{"formula": "amorphous La50Ti50 oxide", "xc": "r2SCAN+rVV10", "remark": "a learned potential made the glass", "mean Z*_La [e]": 4.31, "mean Z*_O [e]": -2.53, "mean Z*_Ti [e]": 4.55}
{"formula": "amorphous Al82Y18 oxide", "xc": "r2SCAN+rVV10", "remark": "a learned potential made the glass", "mean Z*_Al [e]": 2.73, "mean Z*_O [e]": -1.93, "mean Z*_Y [e]": 3.62}
{"formula": "amorphous Ti28.5Nb3Pb2O66.5", "xc": "r2SCAN+rVV10", "remark": "a learned potential made the glass", "mean Z*_Nb [e]": 6.29, "mean Z*_O [e]": -2.67, "mean Z*_Pb [e]": 3.49, "mean Z*_Ti [e]": 5.31}
{"formula": "amorphous Hf78Al22 oxide", "xc": "r2SCAN+rVV10", "remark": "a learned potential made the glass", "mean Z*_Al [e]": 3.05, "mean Z*_Hf [e]": 4.90, "mean Z*_O [e]": -2.38}
{"formula": "amorphous Zn19.7In12.2W7.5O60.6", "xc": "r2SCAN+rVV10", "remark": "a learned potential made the glass", "mean Z*_In [e]": 3.39, "mean Z*_O [e]": -2.04, "mean Z*_W [e]": 5.25, "mean Z*_Zn [e]": 2.19}
{"formula": "amorphous arsenic-tellurium-sulfur (5 at.% As, 58 at.% Te and 37 at.% S)", "xc": "r2SCAN+rVV10", "remark": "a learned potential made the glass", "mean Z*_As [e]": 2.10, "mean Z*_S [e]": -1.28, "mean Z*_Te [e]": 0.64}
{"formula": "amorphous germanium-tellurium-selenium (24 at.% Ge, 22 at.% Te and 54 at.% Se)", "xc": "r2SCAN+rVV10", "remark": "a learned potential made the glass", "mean Z*_Ge [e]": 2.37, "mean Z*_Se [e]": -1.18, "mean Z*_Te [e]": 0.31}
{"formula": "amorphous Si23.7Ba14.5O61.8", "xc": "r2SCAN+rVV10", "remark": "a learned potential made the glass", "mean Z*_Ba [e]": 2.63, "mean Z*_O [e]": -1.80, "mean Z*_Si [e]": 3.10}
{"formula": "amorphous La22.4Al17.6O60", "xc": "r2SCAN+rVV10", "remark": "a learned potential made the glass", "mean Z*_Al [e]": 2.65, "mean Z*_La [e]": 3.97, "mean Z*_O [e]": -2.26}
{"formula": "amorphous antimony-tellurium-selenium (39 at.% Sb, 21 at.% Te and 40 at.% Se)", "xc": "r2SCAN+rVV10", "remark": "a learned potential made the glass", "mean Z*_Sb [e]": 3.56, "mean Z*_Se [e]": -2.47, "mean Z*_Te [e]": -1.91}
{"formula": "amorphous SiC:H (63 at.% Si, 23 at.% C and 14 at.% H, ρ = 2.222 g/cm³)", "xc": "r2SCAN+rVV10", "remark": "a learned potential made the glass", "mean Z*_C [e]": -2.94, "mean Z*_H [e]": -0.63, "mean Z*_Si [e]": 1.20}
{"formula": "amorphous Si48Se29Te23", "xc": "r2SCAN+rVV10", "remark": "a learned potential made the glass", "mean Z*_Se [e]": -1.39, "mean Z*_Si [e]": 1.27, "mean Z*_Te [e]": -0.88}
{"formula": "amorphous Bi13Al8Te79 oxide", "xc": "r2SCAN+rVV10", "remark": "a learned potential made the glass", "mean Z*_Al [e]": 3.25, "mean Z*_Bi [e]": 4.43, "mean Z*_O [e]": -2.20, "mean Z*_Te [e]": 4.25}
{"formula": "amorphous Al30Sc10O60", "xc": "r2SCAN+rVV10", "remark": "a learned potential made the glass", "mean Z*_Al [e]": 2.80, "mean Z*_O [e]": -1.99, "mean Z*_Sc [e]": 3.52}
{"formula": "amorphous Hf14.4Ba14.1Zr9.5O62", "xc": "r2SCAN+rVV10", "remark": "a learned potential made the glass", "mean Z*_Ba [e]": 2.78, "mean Z*_Hf [e]": 4.53, "mean Z*_O [e]": -2.41, "mean Z*_Zr [e]": 4.72}
{"formula": "amorphous Si27.4Al14.1O23.4N35.1", "xc": "r2SCAN+rVV10", "remark": "a learned potential made the glass", "mean Z*_Al [e]": 2.79, "mean Z*_N [e]": -2.32, "mean Z*_O [e]": -1.98, "mean Z*_Si [e]": 3.20}
{"formula": "amorphous Si21.6Ca14.1Mg3.5O60.8", "xc": "r2SCAN+rVV10", "remark": "a learned potential made the glass", "mean Z*_Ca [e]": 2.35, "mean Z*_Mg [e]": 1.99, "mean Z*_O [e]": -1.74, "mean Z*_Si [e]": 3.05}
{"formula": "amorphous In18.6Ge9.5Si8.4O63.6", "xc": "r2SCAN+rVV10", "remark": "a learned potential made the glass", "mean Z*_Ge [e]": 3.41, "mean Z*_In [e]": 3.25, "mean Z*_O [e]": -1.88, "mean Z*_Si [e]": 3.24}
{"formula": "amorphous Si26.2Ba10.7O63.1", "xc": "r2SCAN+rVV10", "remark": "a learned potential made the glass", "mean Z*_Ba [e]": 2.60, "mean Z*_O [e]": -1.75, "mean Z*_Si [e]": 3.15}
{"formula": "amorphous germanium-silicon-tellurium-selenium (12 at.% Ge, 21 at.% Si, 38 at.% Te and 29 at.% Se)", "xc": "r2SCAN+rVV10", "remark": "a learned potential made the glass", "mean Z*_Ge [e]": 1.88, "mean Z*_Se [e]": -1.44, "mean Z*_Si [e]": 2.17, "mean Z*_Te [e]": -0.72}
{"formula": "amorphous Hf34.5Al4.7O30.4N30.4", "xc": "r2SCAN+rVV10", "remark": "a learned potential made the glass", "mean Z*_Al [e]": 3.05, "mean Z*_Hf [e]": 4.82, "mean Z*_N [e]": -3.28, "mean Z*_O [e]": -2.66}
{"formula": "amorphous Hf16.3Al10.8Si6.3Zr3.7O50.9N11.9", "xc": "r2SCAN+rVV10", "remark": "a learned potential made the glass", "mean Z*_Al [e]": 2.93, "mean Z*_Hf [e]": 4.62, "mean Z*_N [e]": -2.66, "mean Z*_O [e]": -2.24, "mean Z*_Si [e]": 3.41, "mean Z*_Zr [e]": 4.84}
{"formula": "amorphous Si14.6Al11.3Hf10.6O55.2N8.2", "xc": "r2SCAN+rVV10", "remark": "a learned potential made the glass", "mean Z*_Al [e]": 2.83, "mean Z*_Hf [e]": 4.53, "mean Z*_N [e]": -2.33, "mean Z*_O [e]": -1.99, "mean Z*_Si [e]": 3.32}
{"formula": "amorphous Al24.6Zn8.2Na6Si4.3O56.8", "xc": "r2SCAN+rVV10", "remark": "a learned potential made the glass", "mean Z*_Al [e]": 2.64, "mean Z*_Na [e]": 1.10, "mean Z*_O [e]": -1.79, "mean Z*_Si [e]": 3.10, "mean Z*_Zn [e]": 2.03}